Calculated properties

ωB97M-V//r2SCAN+rVV10 run on amorphous SiO2 with 4.1 OH per nm², reaction O-[C10H23Si]* + HfCp(NMe2)3 → O-Hf(C5H5)(NMe2)2* + [C10H23Si]NMe2 (HfCp(NMe2)3 = (cyclopentadienyl)tris(dimethylamido)hafnium) at a full inhibitor layer of (dimethylamino)dimethyl(octyl)silane (bound by SiMe2(nOct)(NMe2) + H* → SiC10H23* + C2H7N; 2.8 per nm²), less one molecule per cell,, 1.45 nm² cell (remark: not checked against measurements; one patch of a glass that a learned potential made; the reference layer relaxed to a lower form; the slab has a lower form) finished: ETS relative to the separated reactants = 1.64 eV, energy barrier with respect to the adsorbed state = 2.63 eV, final-state energy with products adsorbed, relative to reactants at infinite separation = 0.42 eV, reaction energy from the separated reactants to the separated products = -0.02 eV
optB88-vdW//r2SCAN+rVV10 run on Ru(0001), with a quarter layer of O in hcp hollows (2×2), reaction Hf(NMe2)4 → C8H23HfN4* + H* (by C-H scission, on the surface's metal atoms; Hf(NMe2)4 = tetrakis(dimethylamido)hafnium) at a full inhibitor layer of aniline (bound by aniline → C6H6N* + ½ H2; 4.0 per nm²), 1.76 nm² cell (remark: not checked against measurements) finished: ETS relative to the separated reactants = 0.71 eV, energy barrier with respect to the adsorbed state = 1.59 eV, transition-state destabilization by the inhibitor (positive if raised), inhibited minus uninhibited surface at their respective best sites = 2.77 eV